DFT results

Crystal  Symmetry  System  Method  Remark  Formation energy [eV]
Sc4Ga3Si  Pmm2  neutral Si vacancy, 32-atom cell, from the pure elements  r2SCAN  -  2.83
Zr$_4$GaSnN$_2$  P$\bar{6}$m2  neutral point defect Zr$_{i}$, vs. pure elements, 32 atoms/cell  r2SCAN-L  doubtful: it includes the strain energy of another functional's geometry  1.77
NaAuS  P6$_3$/mmc  neutral point defect V$_{Au}$, vs. pure elements, 24 atoms/cell  r2SCAN  doubtful: the cell's symmetry or starting geometry may have kept it from a lower structure  -0.37
molybdenum trioxide (MoO$_3$)  P1  neutral point defect V$_{O}$ (site 9 of 12), Mo-rich environment, 32 atoms per supercell  mBEEF  doubtful: it includes the strain energy of another functional's geometry  0.94